At the HSE level, Ga5PAs4 [I-4m2] (+1.6% biaxial strain in the (001) plane) shows a computed smallest valence-to-conduction band gap at the same k-point of 1.278 eV, a strain energy of 4.496 meV/atom and an average in-plane normal stress (+ tensile, − compressive) of 1.970 GPa. Experiment gives unstrained GaP0.2As0.8 (alloy, F-43m) a band gap of 1.65 eV (300 K, direct, electroreflectance).

At the HSE level, Ga3AlPAs3 [Pmm2] (-1.5% uniaxial strain along [010]) shows a computed smallest valence-to-conduction band gap at the same k-point of 1.904 eV.